formula; system; functional; remark; shortest bond length W-Cl [Å]; longest bond length W-Cl [Å]; shortest bond length W-O (to the surface) [Å]; longest bond length W-O (to the surface) [Å]; height above the adsorbate-free surface's top heavy atom [Å]
OH-terminated m-HfO2(-111) (terminal OH: 2.3 nm⁻², bridging OH: 2.3 nm⁻²); "W atom (in Cl4W; bonded to 4 Cl, and to 2 O of the surface) of the adsorbed product of the step O-H* + WCl5 → O-WCl4* + HCl, surface coverage 0.76 nm⁻²"; r2SCAN+rVV10; the product may have lower forms; 2.30; 2.64; 1.70; 2.06; 0.9